Q: What does DFT-LDA give for the (100) surface of YRu2GeSi (I4mm) (film thickness 8.3 Å)?
A: The density of electronic states g(E) within roughly 0.2 eV on either side of the Fermi level is 0.819 states/eV per atom.

Task: estimate the rMS-RPBEl result for the (010) surface of HfNb2B4 (Immm) (film thickness 8.3 Å).
Answer: density of electronic states g(E) within roughly 0.2 eV on either side of the Fermi level 0.547 states/eV per atom

Q: What does HSE give for a thin film exposing the (110) face of Mg2YAg (approximately 7 Å thick, with In on the outermost Mg sites)?
A: The density of electronic states g(E) within roughly 0.2 eV on either side of the Fermi level is 0.445 states/eV per atom.

Q: What does r²SCAN give for a thin film exposing the (0001) face of EuHg3 (approximately 8 Å thick, with Cd on the outermost Eu sites) (remark: doubtful)?
A: The density of electronic states g(E) within roughly 0.2 eV on either side of the Fermi level is 0.469 states/eV per atom.

Q: What does rev-vdW-DF2 give for a nanosheet of vanadium(III) oxide chloride (VOCl) (Pmmn) (2-layer stack)?
A: The density of electronic states g(E) within roughly 0.2 eV on either side of the Fermi level is 0.780 states/eV per atom, the near-E_F spin polarization is 100 % and the maximum local spin moment is 1.872 μ_B.

Task: estimate the GGA-PBEsol result for TaWSi4 (P4/mmm).
Answer: density of electronic states g(E) within roughly 0.2 eV on either side of the Fermi level 0.214 states/eV per atom

Task: estimate the r²SCAN result for a thin film exposing the (100) face of BaRuZnP (thickness ≈ 8 Å, indices referred to the ordered cell).
Answer: density of electronic states g(E) within roughly 0.2 eV on either side of the Fermi level 0.494 states/eV per atom

Q: What does GGA-PBEsol give for SrMn2C2 (I4/mmm) (remark: doubtful: it relaxed to a cell whose proportions differ from the given one's by over 8%)?
A: The density of electronic states g(E) within roughly 0.2 eV on either side of the Fermi level is 0.693 states/eV per atom, the near-E_F spin polarization is -16.99 % and the maximum local spin moment is 0.890 μ_B.